initially bare Si(111), with adatoms and rest atoms (2×2), after adsorbing 10.4 H per nm², removal of one surface atom as SiH2(g), 1.53 nm² cell / rev-vdW-DF2//r²SCAN+rVV10 (remark: not checked against measurements; a rebuilt layer, which a real surface needn't reach; an upper bound) / removal energy at the easiest site found, with any ligands taken from the surface 2.78 eV